{"compound": "fluorinated wurtzite ZnO(10-10) with 11.9 F/nm²", "system": "ligand transfer F* + HCl → Cl* + HF, which hands Cl to a top Zn atom (originally bonded to 4 F and 1 O), cell area 1.34 nm²", "method": "transition-state theory on HSE06-D3(BJ)//r2SCAN+rVV10", "remark": "r2SCAN+rVV10 missed its lab check on barriers; the surface is metastable, as it has a lower form", "log10 of the rate of crossing the barrier in s⁻¹ (from the gas at 1 Torr, per free site, 150 °C)": 4.9, "log10 of the rate of crossing the barrier in s⁻¹ (from the gas at 1 Torr, per free site, 250 °C)": 4.4, "log10 of the rate of crossing the barrier in s⁻¹ (from the gas at 1 Torr, per free site, 350 °C)": 4.1, "log10 of the rate constant of crossing the barrier in s⁻¹ (from the adsorbed state, 150 °C)": 11.2, "log10 of the rate constant of crossing the barrier in s⁻¹ (from the adsorbed state, 250 °C)": 11.3, "log10 of the rate constant of crossing the barrier in s⁻¹ (from the adsorbed state, 350 °C)": 11.4}
{"compound": "Si(100)-(2×1) with two Cl per dimer, one on each dimer atom", "system": "MoO2Cl2 adsorbed, supercell area of 1.18 nm²", "method": "r2SCAN+rVV10", "remark": "not checked against measurements", "molecular adsorption energy (negative if bound) [eV]": -0.31}
{"compound": "NH2NH* dissociation to NH2N* + H* at the (111) surface of rhodium", "method": "RPBE//rev-vdW-DF2", "remark": "not checked against measurements", "reaction energy (each species adsorbed separately) [eV]": -0.14}
{"compound": "Ga adatom on free-standing h-BN monolayer containing a four-atom nanopore (one N and its three nearest neighbours) with O in place of its 6 rim atoms", "system": "at its final position after adsorption", "method": "r2SCAN+rVV10", "Bader charge of Ga [e]": 0.10, "Hirshfeld moment of Ga [μB]": 0.76, "net spin moment [μB]": 1, "shortest Ga-O distance [Å]": 2.89, "shortest Ga-B distance [Å]": 3.04}
{"compound": "hydroxylated monoclinic ZrO2 (-111) facet with 4.5 μ-OH groups per nm²", "system": "C atom (in C5H9O2; bonded to 3 H and C; one of 3 alike) of reacted tBuCOOH (split into C5H9O2 (on Zr) and H (on O)), adsorption density 0.75 nm⁻²", "method": "HSE06 ΔSCF on r2SCAN+rVV10 geometries", "remark": "not checked against measurements; other products may be lower", "core-level C 1s binding-energy shift (relative to C bonded to 3 H and C in gaseous tBuCOOH) [eV]": -0.89}
{"compound": "Ru(0001)-p(2×2)-O (θ = 1/4, hcp sites)", "system": "C atom (in C4H10Ga; bonded to 2 H, C and Ga; one of 2 alike) of reacted GaEt3 (split into C4H10Ga (on Ru) and C2H5 (on Ru)), adsorption density 0.99 nm⁻²", "method": "r2SCAN ΔSCF on r2SCAN+rVV10 geometries", "remark": "its lab check passed, but had no case like this; other products may be lower", "core-level C 1s binding energy (from the Fermi level, calibrated to one measured line) [eV]": 283.26}
{"compound": "adsorbate-free Co(0001)", "system": "surface Co atom (bonded to H and 9 Co; level with the adsorbate-free surface's top heavy atom; one of 4 alike) beside reacted CoCp2 (split into C10H8Co (on Co) and 2 × H (on Co)), adsorption density 1.19 nm⁻²", "method": "r2SCAN+rVV10", "remark": "other products may be lower", "bond length Co-H [Å]": 1.76, "shortest bond length Co-Co [Å]": 2.41, "longest bond length Co-Co [Å]": 2.49}
{"compound": "amorphous 1:1:2 indium-gallium-zinc oxide", "system": "In atom (bonded to 6 O; 3.39 Å from the defect) at interstitial H (charge -1; as H on metal; nearest metals Ga at 1.7 Å, In at 1.9 Å, Zn at 2.7 Å, In at 3.1 Å and Zn at 3.2 Å)", "method": "r2SCAN meta-GGA", "remark": "such values missed their lab check, which had only other elements; a learned potential made the glass; usually not the lowest form at this charge; the sign means little, as η is near 1", "quadrupole coupling C_Q of ¹¹⁵In [MHz]": -253, "field-gradient asymmetry η": 0.98}